Calculated properties

When tin-site palladium (Pd_Sn) in cassiterite (SnO₂) (charge -1, spin 1/2, about C2h symmetry, nucleus: Sn with 6 O at 1.99 to 2.08 Å, 3.72 Å from the atom with the most spin, mean of 2 alike) is calculated with HSE06 (remark: rough, as it's sensitive to the k-mesh; the isotropic part lacks core polarization), the isotropic ¹¹⁹Sn hyperfine coupling a is -55.8 MHz and the axial ¹¹⁹Sn hyperfine coupling b (A∥ = a + 2b) is -5.39 MHz.